First-principles data

Within r2SCAN+rVV10, ordered Ga0.5Al1.5Te3 (P1, triclinic) is found to have a bulk modulus of 30 GPa.
LiCuO2 (P2_1/m, monoclinic) was studied in r2SCAN+U+rVV10, where its bulk modulus equals 89 GPa.
Within r²SCAN, LaY7N8 (Fm-3m, cubic) is found to have a bulk modulus of 163 GPa.
Within r²SCAN, MoGe2 (P6222) is found to have a bulk modulus of 178 GPa.
Within r2SCAN+rVV10, Sn2Ta2O7 (P1, triclinic) is found to have a bulk modulus of 79 GPa.
Within r2SCAN+rVV10, K2SrTh4Mg6P6N4S (I4/mmm, tetragonal) is found to have a bulk modulus of 56 GPa.
RaCu2GeSe2S2 (P3_121, trigonal) was studied in r²SCAN, where its bulk modulus equals 55 GPa.
ordered Mg1.5Zn3.5TeO8 (C222_1, orthorhombic) was studied in r²SCAN, where its bulk modulus equals 152 GPa.
Within r²SCAN, LiMg3Ga3Te8 (Pc, monoclinic) is found to have a bulk modulus of 30 GPa.
Within r²SCAN, W3B2C2 (P6_3/mmc, hexagonal) is found to have a bulk modulus of 368 GPa.
Sr3AlZrTaO9 (P3m1) was studied in r²SCAN, where its bulk modulus equals 176 GPa.
Within r²SCAN, AuZn16Sn8Si8P31 (P1, triclinic) is found to have a bulk modulus of 80 GPa.
CsTb7Ni4Cu12Si14Sb2 (P4/mmm, tetragonal) was studied in r²SCAN, where its bulk modulus equals 91 GPa.
Within r²SCAN, MgBeTe2 (Pna2_1, orthorhombic) is found to have a bulk modulus of 47 GPa.
Within r2SCAN+rVV10, ordered ZnIn0.5Al1.5Se4 (P-4, tetragonal) is found to have a bulk modulus of 45 GPa.
Within r²SCAN, ordered BaSrTa1.5Nb0.5O7 (Cm, monoclinic) is found to have a bulk modulus of 129 GPa.
GeAs2O7 (P-1, triclinic) was studied in r2SCAN+rVV10, where its bulk modulus equals 74 GPa.
Within r²SCAN, Tl3Hf7TaSb4S24 (P312, trigonal) is found to have a bulk modulus of 25 GPa.
Within r2SCAN+rVV10, MgSnTe2 (R-3m, rhombohedral) is found to have a bulk modulus of 49 GPa.
Within r2SCAN+rVV10, Hf2ZrGe3Sb2Te (P4/nmm, tetragonal) is found to have a bulk modulus of 72 GPa.
CaAgCl3 (R3c, rhombohedral) was studied in r2SCAN+rVV10, where its bulk modulus equals 42 GPa.
Within r²SCAN, Pt6Cu2B (P-62m, hexagonal) is found to have a bulk modulus of 231 GPa.
Within r²SCAN, Sr8O7 (Fm-3m, cubic) is found to have a bulk modulus of 78 GPa.
PtTi4O10 (P4_2/mnm, tetragonal) was studied in r2SCAN+U, where its bulk modulus equals 240 GPa.
Within r²SCAN, PdPtSe2 (P4_2/mmc, tetragonal) is found to have a bulk modulus of 103 GPa.
Within r2SCAN+D4, LiAl2SbTe2 (I-4m2, tetragonal) is found to have a bulk modulus of 38 GPa.
Within r²SCAN, Ti3TaNbC4N (Cm, monoclinic) is found to have a bulk modulus of 292 GPa.
Within r²SCAN, HoZnPO (P4/nmm, tetragonal) is found to have a bulk modulus of 91 GPa.
Within r2SCAN+rVV10, Na2Ir(OH)6 (P-1, triclinic) is found to have a bulk modulus of 39 GPa.
Within r²SCAN, Ba3Ca4H12BrCl (I4mm, tetragonal) is found to have a bulk modulus of 36 GPa.
orthorhombic lithium copper vanadate was studied in r2SCAN+U, where its bulk modulus equals 103 GPa.
Within r2SCAN+rVV10, ordered CoSb0.5As0.5 (P-6m2, hexagonal) is found to have a bulk modulus of 163 GPa.